| formula | symmetry | system | functional | result |
|---|---|---|---|---|
| beta-Ga2O3 | C2/m | Ca on Ga's site next to Cl on O's site, charge +1, spin 1/2, on the O site with 3 Ga at a mean 1.91 Å and the Ga site with 6 O at a mean 2.00 Å, about C1 symmetry, nucleus: Ga with 4 O at 1.81 to 1.91 Å, 1.91 Å from the atom with the most spin | r2SCAN on HSE06 geometries | e²qQ/h for ⁶⁹Ga 27.5 MHz; local spin population from Voronoi analysis -0.006 electrons |
| wurtzite GaN | P63mc | Sc on Ga's site next to a vacancy of Ga, charge -1, spin 1, about Cs symmetry, nucleus: Ga with 4 N at 1.92 to 1.95 Å, 1.92 Å from the atom with the most spin, mean of 2 alike | HSE06 | e²qQ/h for ⁶⁹Ga 11.8 MHz; asymmetry parameter of the electric-field-gradient (EFG) tensor 0.31; local spin population from Voronoi analysis -0.005 electrons; local s-channel spin population (PAW-sphere projection) -0.006 electrons; spin-up minus spin-down p occupation in the atom's PAW sphere -0.011 electrons; d-projected spin magnetization within the atom's PAW sphere 0.009 electrons |